First-principles data

crystal; symmetry; functional; volume [Å³ per atom]
Al₂SSe₂; C2/m, monoclinic; DFT (PBEsol); 20.0